Calculated properties

With SOGGA, we obtain for Mg<sub>4</sub>La<sub>6</sub>GaSn [Cmmm] (1 + 1 superlattice) (remark: doubtful: it includes the strain energy of another functional's geometry) an enthalpy of formation of -0.30 eV per atom.

Calculations on indium(III) oxide [P-3m1] with SevenNet-l3i5 (machine-learned potential) yield an enthalpy of formation of -1.42 eV per atom. As measured, In2O3 (C-M2O3 type, Ia-3) has a formation enthalpy of -926 kJ/mol (298 K).

With r²SCAN, we obtain for WIr5 [Cmmm] (remark: doubtful: it includes the strain energy of another functional's geometry) an enthalpy of formation of -0.23 eV per atom.

Calculations on AgInSeS [Pm] (1 + 1 superlattice) with HSE (remark: doubtful: it includes the strain energy of another functional's geometry) yield an enthalpy of formation of -0.44 eV per atom.

Calculations on Zr<sub>2</sub>WSiGe [Pmc2<sub>1</sub>] (2 + 2 superlattice) with TPSS (remark: doubtful: it includes the strain energy of another functional's geometry) yield an enthalpy of formation of -0.73 eV per atom.

With SCAN, we obtain for CuPtCo<sub>2</sub>O<sub>4</sub> [P2/m] (1 + 1 superlattice) (remark: doubtful: it includes the strain energy of another functional's geometry) an enthalpy of formation of -1.22 eV per atom.

With r²SCAN, we obtain for TiFeIrGa [F-43m] an enthalpy of formation of -0.62 eV per atom.

Calculations on Hg<sub>4</sub>SeTe<sub>3</sub> [P3m1] with GGA-PBEsol yield an enthalpy of formation of -0.17 eV per atom.

With r²SCAN, we obtain for Ti2Pt2CuPdAu2 [P-4m2] (1 + 1 superlattice) an enthalpy of formation of -0.59 eV per atom.

With revTPSS, we obtain for RbHSO<sub>3</sub> [P-1] (remark: doubtful: it includes the strain energy of another functional's geometry) an enthalpy of formation of -1.35 eV per atom.

With r²SCAN, we obtain for VCoSiGe [Pmm2] (1 + 1 superlattice) an enthalpy of formation of -0.21 eV per atom.

With GGA-PBEsol, we obtain for MgZnC [F-43m] (1 + 1 superlattice) an enthalpy of formation of 0.35 eV per atom.

With r²SCAN, we obtain for Eu<sub>2</sub>HFCl<sub>2</sub> [P2<sub>1</sub>/m] (2 + 2 superlattice) an enthalpy of formation of -2.64 eV per atom.

With RPA@r2SCAN, we obtain for CsCl-type RhIn [Pm-3m] an enthalpy of formation of -0.51 eV per atom.

Calculations on Ta<sub>2</sub>Mo<sub>2</sub>CoIrRh<sub>2</sub> [Pmmm] (1 + 1 superlattice) with HSE yield an enthalpy of formation of -0.27 eV per atom.

Calculations on Cu6InSn [P-6m2] (1 + 1 superlattice) with HSE (remark: doubtful: it includes the strain energy of another functional's geometry) yield an enthalpy of formation of -0.06 eV per atom.

Calculations on PbCdSTe [R3m] with LDA yield an enthalpy of formation of -0.38 eV per atom.

Calculations on K<sub>2</sub>InCuCl<sub>6</sub> [Fm-3m] with r²SCAN yield an enthalpy of formation of -1.56 eV per atom.

Calculations on RuIrNi<sub>4</sub>Al<sub>2</sub>C [P4mm] (1 + 1 superlattice) with HSE (remark: doubtful: it includes the strain energy of another functional's geometry) yield an enthalpy of formation of -0.38 eV per atom.

Calculations on CrHfCN [Pmma] (2 + 2 superlattice) with HSE (remark: doubtful: it includes the strain energy of another functional's geometry) yield an enthalpy of formation of -0.78 eV per atom.

With MACE-MPA-0+D3(BJ) (machine-learned potential), we obtain for RbKH<sub>2</sub>S<sub>2</sub>O<sub>6</sub> [P1] (1 + 1 superlattice) an enthalpy of formation of -1.66 eV per atom.

With SCAN+rVV10, we obtain for LaLuV<sub>2</sub>O<sub>8</sub> [I-4m2] (1 + 1 superlattice) (remark: doubtful: it includes the strain energy of another functional's geometry) an enthalpy of formation of -3.33 eV per atom.

With r²SCAN, we obtain for TaNbAu<sub>8</sub>Ag<sub>2</sub> [P4/mmm] (1 + 1 superlattice) an enthalpy of formation of -0.09 eV per atom.

With PET-OMat-S (machine-learned potential), we obtain for SrNiCu2 [R3m] an enthalpy of formation of -0.07 eV per atom.